DFT results

We ran DFT-r2SCAN on monoclinic Al₄As₂B₅GaP₈ in Cm and found that its volume per atom is 16.3 Å^3/atom.
We ran DFT-r2SCAN on TiNb2Mo4Al in C2/m and found that its volume per atom is 16.1 Å^3/atom.
When tetragonal Ag₂BaF₁₂ in P4̄m2 is calculated with rev-vdW-DF2, the volume per atom is 16.6 Å^3/atom.
When HfTiCu in P4/nmm is calculated with MACE-MPA-0 (machine-learned potential), the volume per atom is 17.2 Å^3/atom.
We ran DFT-r2SCAN on orthorhombic Al₂CoY in Cmcm and found that its volume per atom is 17.6 Å^3/atom.
We ran DFT-r2SCAN on hexagonal IrRhSi₂Zn₄ in P6̄m2 and found that its volume per atom is 14.6 Å^3/atom.
When monoclinic GeHf₃Ni₂Si₃ in Cm is calculated with DFT-r2SCAN, the volume per atom is 15.1 Å^3/atom.
We ran DFT-r2SCAN on triclinic Cu₅NiPt in P1 and found that its volume per atom is 11.9 Å^3/atom.
When tetragonal Hf₅MoSi₄ in P4/m is calculated with DFT-PBEsol, the volume per atom is 16.9 Å^3/atom.
We ran MACE-MPA-0 (machine-learned potential) on rhombohedral AlB₂CaGaO₇ in R3c and found that its volume per atom is 13.8 Å^3/atom.
When monoclinic F₆FeMnSn in C2 is calculated with MACE-MPA-0 (machine-learned potential), the volume per atom is 15.9 Å^3/atom.
We ran MACE-MPA-0 (machine-learned potential) on orthorhombic AlGa₂InMn₂ in Amm2 and found that its volume per atom is 17.7 Å^3/atom.